| formula | symmetry | system | method | remark | result |
|---|---|---|---|---|---|
| Cu | Fm-3m | Ru-O pair (Ru on Cu's site and interstitial O), 108-site supercell | r2SCAN | not checked against measurements | E_bind for the most energetically favourable geometry found (positive if bound) 0.023 eV |
| Ru | No. 194 | interstitial H paired with Al substituting for Ru, 96-site supercell, pair separation 3.28 Å, 3 common host neighbors, H coordinated by 6 Ru | PBEsol on rescaled r2SCAN geometries | not checked against measurements | binding energy of the complex (positive if association is favoured) 0.060 eV |
| one Ag atom on free-standing monolayer 1H-MoS2 with one S vacancy in the upper face | - | - | rev-vdW-DF2 on r2SCAN+rVV10 geometries | the same calculation in r2SCAN+rVV10 missed its lab check | E_b at the lowest-energy site, relative to the free atom (positive = bound) 2.26 eV; saddle-point energy for permeation relative to the free atom 3.83 eV; energy at the global minimum site vs. adatom on the pristine sheet -1.55 eV; energy change from an adatom on the pristine sheet to the transition state for crossing the sheet 4.54 eV |
| Ca adatom on free-standing graphene with a 21.8° tilt grain boundary of pentagon-heptagon pairs | - | - | HSE06+rVV10 on r2SCAN+rVV10 geometries | the same calculation in r2SCAN+rVV10 missed its lab check | E_b at the lowest-energy site, relative to the free atom (positive = bound) 1.78 eV; saddle-point energy for permeation relative to the free atom 8.51 eV; energy at the global minimum site vs. adatom on the pristine sheet -0.88 eV; energy change from an adatom on the pristine sheet to the transition state for crossing the sheet 9.41 eV |
| Pd adatom on suspended single-layer 1H-MoS2 with a single Nb_Mo substitution | - | - | rev-vdW-DF2 on r2SCAN+rVV10 geometries | the same calculation in r2SCAN+rVV10 missed its lab check | E_b at the lowest-energy site, relative to the free atom (positive = bound) 2.73 eV; saddle-point energy for permeation relative to the free atom 2.33 eV; energy at the global minimum site vs. adatom on the pristine sheet -0.38 eV; energy change from an adatom on the pristine sheet to the transition state for crossing the sheet 4.68 eV |
| one K atom on free-standing graphene with a divacancy whose 4 rim atoms are replaced by O | - | - | HSE06+rVV10 on r2SCAN+rVV10 geometries | the same calculation in r2SCAN+rVV10 missed its lab check | E_b at the lowest-energy site, relative to the free atom (positive = bound) 1.90 eV; saddle-point energy for permeation relative to the free atom 1.62 eV; energy at the global minimum site vs. adatom on the pristine sheet -0.56 eV; energy change from an adatom on the pristine sheet to the transition state for crossing the sheet 2.96 eV |
| Rh on free-standing 1L h-BN with a single-ring hexavacancy | - | - | rev-vdW-DF2 on r2SCAN+rVV10 geometries | the same calculation in r2SCAN+rVV10 missed its lab check | E_b at the lowest-energy site, relative to the free atom (positive = bound) 6.42 eV; energy at the global minimum site vs. adatom on the pristine sheet -5.09 eV |
| Ag adatom on freestanding perfect graphene, biaxially stretched by 2% | - | - | RPBE on r2SCAN+rVV10 geometries | the same calculation in r2SCAN+rVV10 missed its lab check | E_b at the lowest-energy site, relative to the free atom (positive = bound) -0.25 eV; saddle-point energy for permeation relative to the free atom 11.24 eV |
| one Ru atom on free-standing graphene with a four-atom hole (one C and its three neighbours) | - | - | HSE06+rVV10 on r2SCAN+rVV10 geometries | the same calculation in r2SCAN+rVV10 missed its lab check | E_b at the lowest-energy site, relative to the free atom (positive = bound) 5.36 eV; energy at the global minimum site vs. adatom on the pristine sheet -4.00 eV |
| one Li atom on free-standing monolayer 1H-WS2 with a vacancy of one W and three of its S neighbours (cut from the upper face) | - | - | RPBE on r2SCAN+rVV10 geometries | the same calculation in r2SCAN+rVV10 missed its lab check | E_b at the lowest-energy site, relative to the free atom (positive = bound) 2.41 eV; saddle-point energy for permeation relative to the free atom -2.15 eV; energy at the global minimum site vs. adatom on the pristine sheet -1.46 eV; energy change from an adatom on the pristine sheet to the transition state for crossing the sheet -1.20 eV |
| one Sn atom on free-standing monolayer 1H-MoS2 with one S vacancy in the upper face | - | - | RPBE on r2SCAN+rVV10 geometries | the same calculation in r2SCAN+rVV10 missed its lab check | E_b at the lowest-energy site, relative to the free atom (positive = bound) 2.50 eV; saddle-point energy for permeation relative to the free atom 4.67 eV; energy at the global minimum site vs. adatom on the pristine sheet -1.87 eV; energy change from an adatom on the pristine sheet to the transition state for crossing the sheet 5.31 eV |
| one gallium atom on an unsupported 1T-TiS2 monolayer with two sulfur vacancies, one on each side, at the closest possible distance | - | - | r2SCAN+rVV10 | this method missed its lab check; the empty opening is metastable | E_b at the lowest-energy site, relative to the free atom (positive = bound) 2.82 eV; saddle-point energy for permeation relative to the free atom -1.46 eV; energy of the Ga atom at its global minimum site, bulk Ga as reference 0.21 eV; transition-state energy for passing through the sheet, relative to bulk Ga 1.57 eV; energy at the global minimum site vs. adatom on the pristine sheet 0.17 eV; energy change from an adatom on the pristine sheet to the transition state for crossing the sheet 1.53 eV |
| W/1H-WSe2 monolayer with one upper-face Se monovacancy (one W atom, no substrate) | - | - | r2SCAN+rVV10 | this method missed its lab check | E_b at the lowest-energy site, relative to the free atom (positive = bound) 4.79 eV; saddle-point energy for permeation relative to the free atom -0.91 eV; energy of the W atom at its global minimum site, bulk W as reference 3.57 eV; transition-state energy for passing through the sheet, relative to bulk W 7.45 eV; energy at the global minimum site vs. adatom on the pristine sheet -3.61 eV; energy change from an adatom on the pristine sheet to the transition state for crossing the sheet 0.28 eV |
| one rhenium atom on an unsupported 1T-HfS2 monolayer with two sulfur vacancies, one on each side, at the closest possible distance | - | - | r2SCAN+rVV10 | this method missed its lab check; a second code binds it more weakly | E_b at the lowest-energy site, relative to the free atom (positive = bound) 5.66 eV; saddle-point energy for permeation relative to the free atom -4.28 eV |
| Al | No. 225 | interstitial O paired with Mo substituting for Al, 4.31 Å pair in a 108-site cell, 1 host atom common to both first shells, O–Al coordination number 4 | PBEsol on rescaled r2SCAN geometries | not checked against measurements; takes r2SCAN's k-mesh correction, which is too large for this functional; may not be converged with the k-mesh | binding energy of the complex (positive if association is favoured) 0.088 eV |
| Ir | No. 225 | pair of off-center substitutional O atoms on Ir sites, 108-site supercell, 2.29 Å apart, on lattice sites 2.72 Å apart, sharing no host neighbours, one O beside 2 Ir, one O beside 3 Ir | r2SCAN | this method missed its lab check on indium's pairs in Cu and Ag; may include binding to the vacancy beside O; the interaction reaches far, so further shells and periodic images may matter | binding energy of the complex (positive if association is favoured) 0.705 eV |